DFT results

Rb2CaMgF6 [Fm-3m] / r2SCAN+D3(BJ) / cell volume per atom 15 Å³ per atom
BaPdAgGa [R3m] / r2SCAN meta-GGA / density ρ 6.971 g/cm3 / ⟨dNN⟩ 2.817 angstrom / unit-cell parameter a 4.510 angstrom / lattice parameter c 17.09 angstrom / ⟨dNN⟩ (Ga site, 6-fold coordination) 2.663 angstrom
NaBaSF [P4/nmm] / PET-MAD-S 1.6 (machine-learned potential) (remark: without LO-TO splitting) / top zone-centre optical mode 333 cm-1
CsK2LaI6 [R3] / r2SCAN meta-GGA / cell volume per atom 53 Å³ per atom
CdBeSSe [Pmn21], +1.6% biaxial strain in the (001) plane / r2SCAN+D4 / mean electronic dielectric constant ε∞ 5.622 / directionally averaged long-wavelength refractive index 2.371
Ir2AsPO8 [Imm2] / MACE-MPA-0 (machine-learned potential) / formation energy per atom -1.1 eV/atom
HfZr2TiN4 [Pmmm] / SevenNet-l3i5 (machine-learned potential) / bulk modulus 244 GPa
YScIn2N4 [Cmmm] / HSE06 hybrid DFT / formation energy per atom -0.8 eV/atom